DFT results

Pca21-phase HfO2 with Zr on 50% of cation sites, the Zr dopants taking adjacent cation planes normal to the polar phase's c axis in succession (stress-free, Hf16Zr16O64 cell, single domain, axis 1 the long one and 3 along the polarization as counted from fluorite) was studied in r²SCAN+rVV10 (remark: not checked against measurements), where its elastic modulus C11 equals 397 GPa, its elastic modulus C22 equals 405 GPa, its elastic modulus C33 equals 391 GPa, its elastic modulus C23 equals 131 GPa, its elastic modulus C13 equals 116 GPa and its elastic modulus C12 equals 154 GPa.
Within DFT (r2SCAN), Zr-doped wurtzite AlN with Zr on 6.25% of cation sites and charge-compensating vacancies on 2.08% of cation sites ((0001) film at +1% biaxial strain, one quasi-random Al44Zr3N48 cell, single domain) (remark: not checked against measurements) is found to have an elastic modulus C11 of 352 GPa, an elastic modulus C12 of 127 GPa, an elastic modulus C13 of 108 GPa, an elastic modulus C33 of 294 GPa and an elastic modulus C44 of 119 GPa.